[r2SCAN] lutetium tantalate (space group I41/a) (remark: doubtful: two programs disagree under PBEsol): ΔH_f = -3.51 eV atom⁻¹
[LAK] Ag2HgBr2I2 (space group P1): harmonic average of the effective mass of holes over crystal directions = 0.635 m_e